Crystal & Space group & Case & Functional & Electronic density of states near the Fermi level (within about 0.4 eV) [states/eV per atom] \\
\hline
hexagonal Ru3Sc3BP2 & P-62m & copper substitutional on ruthenium (Cu_Ru), x_Cu = 11.1% & PBEsol & 0.360 \\
trigonal V2Nb3C2N3 & P3m1 & neutral vanadium-on-niobium antisite (site 3 of 3), 40-site supercell & SCAN+rVV10 & 0.526 \\